Simulation summary

- Ga₆Pd₄Ca (P6̄m2, no. 187), aluminum replacing gallium (11-fold site), 8.33% Al: HSE03 electronic DOS in a window of about ±0.4 eV centered on the Fermi energy 0.301 states/eV per atom
- YTaN2 (R-3m): DFT-r2SCAN electronic DOS in a window of about ±0.2 eV centered on the Fermi energy 0.327 states/eV per atom, mean Fermi velocity ⟨vF⟩ 6.312 10⁵ m/s
- Y₄La(101̄1) (R3̄m, no. 166), 9.2 Å film: TASK electronic DOS in a window of about ±0.2 eV centered on the Fermi energy 1.548 states/eV per atom
- La2ZnCrO6 (R-3): DFT-PBEsol theoretical bandgap energy 0.00 eV
- MnCaF₆ (R3̄, no. 148), neutral manganese-on-calcium antisite defect, 32-atom cell, from the pure elements: DFT-r2SCAN ΔEf 3.82 eV
- full-Heusler Fe₂ZrSi, bismuth replacing silicon, 1 in 8: PBEsol+SOC (remark: doubtful) total spin magnetic moment of the cell 0.252 μ_B, largest on-site spin moment 0.027 μ_B
- Zn₂Ru₂YC (P4/mmm, no. 123), neutral zinc self-interstitial, 24-atom cell, from the pure elements: PET-OMAD-S (machine-learned potential) ΔEf 2.54 eV
- Ta₂Sr₂O₇(110) (C2/m, no. 12), 16.7 Å film: HSE12s+SOC (remark: doubtful: it includes the strain energy of another functional's geometry) E_surf 0.60 J/m^2
- BeMnSe₂ (P4̄m2, no. 115): DFT-HSE06 mean atomic volume 21.3 A^3/atom
- AgCs₂Cl₇ (I4/mmm, no. 139): PET-OMat-S (machine-learned potential) lowest q = 0 optical phonon frequency ν_opt (minus sign if imaginary) 19.87 cm-1
- Al₄Ir₃(0001) (R3̄m, no. 166), 20.2 Å film: DFT-r2SCAN electronic DOS in a window of about ±0.2 eV centered on the Fermi energy 0.418 states/eV per atom
- ZnTe (P42/mnm), (100) surface, 14.8 Å film: r²SCAN+SOC ionization energy 5.33 eV [measured: ZnTe (cubic): ionisation energy 5.76 eV (298 K, photoelectric threshold)]
- GaAl₃Mg₂O₈ (Cm, no. 8): DFT-r2SCAN crystal density 4.040 g cm⁻³, mean nearest-neighbour (NN) spacing 1.869 Å, unit-cell edge length a 9.971 Å, unit cell dimension b 5.730 Å, c lattice constant 5.753 Å, ∠(a, c) of the conventional cell 125.1 degrees
- AlSc₅N₆ (P3̄m1, no. 164), neutral oxygen in an interstitial position, 48-atom cell: DSH theoretical largest Eg near the Fermi energy 1.331 eV, theoretical E_LUMO − E_HOMO 1.331 eV
- Hf₂N₂O(010) (P2₁/m, no. 11), 3.4 Å film: DFT (LDA) CBM depth below vacuum 3.15 eV
- Zr₂C, film with its surfaces parallel to the (001) planes, about 9 Å thick, with V for the outermost Zr: DFT-PBEsol mean nearest-neighbour (NN) spacing 2.099 Å, thickness between the outermost atoms 6.595 Å, shortest interatomic distance between a substituted site and the remainder of the film 1.968 Å
- chlorargyrite (AgCl), (001)-oriented surface, 16.3 Å film: DFT (LDA) ionization energy 5.80 eV [measured: AgCl (Fm-3m): ionisation energy 7.55 eV (UPS)]
- AlNi₇(100) (I4/mmm, no. 139), 7.0 Å film: DFT-HSE06 theoretical bandgap energy 0.00 eV
- Sn₂Au₂CuAg(100) (Immm, no. 71), 6.0 Å film: WC (remark: doubtful) electronic DOS in a window of about ±0.2 eV centered on the Fermi energy 0.302 states/eV per atom
- Rh₆VTa (P4/mmm, no. 123), neutral missing vanadium atom, 32-atom cell, from the pure elements: DFT-PBEsol ΔEf 3.60 eV
- ZnLa₃O₆ (Cmc2₁, no. 36): DFT-HSE06 electronic DOS in a window of about ±0.4 eV centered on the Fermi energy 0.544 states/eV per atom
- Heusler InMnNi₂(110), 8.4 Å film: DFT-PBEsol magnetization M 1.08 Bohr magnetons per atom
- TlSrSCl (R3m, no. 160), nitrogen replacing sulfur, 1 in 7: rVV10 total spin magnetic moment of the cell 1 μ_B
- Rh₈Ir (I4/mmm, no. 139), neutral oxygen in an interstitial position, 27-atom cell, Ir-rich: SevenNet-l3i5 (machine-learned potential) ΔEf 0.89 eV